Calculated properties

Compound  Space group  Case  Functional  Result
MoS6W2  -  two-dimensional crystal, isotropic in-plane strain of +0.5%  DFT-PBEsol  mean NN distance 2.398 Å; out-of-plane distance between the outermost atoms 3.123 Å; smallest first-neighbour distance of sulfur 2.394 Å; longest S–neighbour distance in the first coordination sphere 2.404 Å
Ba2O6ScTa  P4/mmm  using the Ba2FeTaO6 cell parameters  DFT (LDA)  mean NN distance 2.107 Å; average Sc-site bond length (6 nearest neighbors) 2.024 Å
ordered Al0.25Ga0.75N  Cm  under +3% shear between [001] and [010]  DFT (LDA)  mean NN distance 1.904 Å; smallest first-neighbour distance of gallium 1.917 Å; longest Ga–neighbour distance in the first coordination sphere 1.943 Å
Ag2Cs3KSb2  Pm  +3% biaxial (001) strain at constant perpendicular cell length  DFT-PBE  mean NN distance 3.323 Å; smallest first-neighbour distance of cesium 3.915 Å; longest Cs–neighbour distance in the first coordination sphere 4.892 Å
gamma-indium monoselenide  -  +2% [11-20] uniaxial strain, lateral dimensions fixed  PBE+D3(BJ)  mean NN distance 2.667 Å; smallest first-neighbour distance of indium 2.666 Å; longest In–neighbour distance in the first coordination sphere 2.801 Å
Sc2Ga2As3N  I4/mmm  on the lattice of Sc2In2As3N  DFT-PBEsol  mean NN distance 2.416 Å; avg. 1NN shell distance (Ga site) 2.003 Å
LaScO3  Pm-3m  on the lattice of LaFeO3  DFT-PBEsol  mean NN distance 2.060 Å; average Sc-site bond length (6 nearest neighbors) 1.902 Å
ordered In0.8Al0.2N  R-3m  using the Sc4AlN5 cell parameters  DFT-PBEsol  mean NN distance 2.180 Å; average In-site bond length (6 nearest neighbors) 2.231 Å
GeO2Pd  R-3m  +2.4% biaxial (0001) strain at constant perpendicular cell length  DFT-PBEsol  mean NN distance 2.055 Å; smallest first-neighbour distance of germanium 2.036 Å; longest Ge–neighbour distance in the first coordination sphere 2.036 Å
2H-BaMnO3  P63/mmc  +1.5% biaxial strain in the (0001) plane, other dimensions held  DFT-PBEsol  mean NN distance 2.105 Å; smallest first-neighbour distance of manganese 1.911 Å; longest Mn–neighbour distance in the first coordination sphere 1.911 Å
Ga3P2Sb  P3m1  using the Ga3As2Sb cell parameters  DFT-PBEsol  mean NN distance 2.453 Å; average P-site bond length (4 nearest neighbors) 2.468 Å
Pb2SeTe  -  sheet  rev-vdW-DF2  mean NN distance 2.968 Å; out-of-plane distance between the outermost atoms 9.496 Å; lattice parameter a 4.477 Å; unit-cell parameter b 4.548 Å; avg. 1NN shell distance (Pb site) 2.994 Å